## Cu₂GeTeS₂ [Cc]
r2SCAN+rVV10 results
magnetization M: 0.00 Bohr magnetons per atom